Simulation summary

| Crystal | Space group | Case | Theory | Remark | Result | observed |
|---|---|---|---|---|---|---|
| AlB4Sb3As2 | R3m | - | SCAN | - | mean density of states in a window of roughly ±0.2 eV centred on EF 0.173 states/eV per atom | - |
| Ti6AlGa2N3 | C2/c | - | PET-OMat-S (machine-learned potential) | - | atomic volume 13 Å³ per atom | - |
| HfVTi3S10 | P3m1 | - | r2SCAN+D3(BJ) | - | atomic volume 19 Å³ per atom | - |
| KCuS | Cmcm | - | BLYP | doubtful: it includes the strain energy of another functional's geometry | enthalpy of formation -0.8 eV per atom | - |
| C2H6N10O2 | P-1 | at p = 3 GPa | LDA | doubtful | hole eff. mass (directional harmonic avg.) 2.939 m₀ | - |
| NbCo2 | P63/mmc | -1.6% biaxial strain in the (0001) plane | HISS | - | calculated Eg 0.0 eV | unstrained NbCo2 (MgCu2 type, Fd-3m): band gap = 0 eV (a metal, no gap) |
| Mg4Sb2S | I4/mmm | - | HSE | - | enthalpy of formation -0.6 eV per atom | - |
| Ta6PdGa | Pm-3 | - | PBEsol+DMFT | - | largest persistent d-electron local moment in the paramagnet 0.043 μB; largest equal-time local magnetic moment of any d shell 0.911 μB; quasiparticle mass renormalisation 1.004 | - |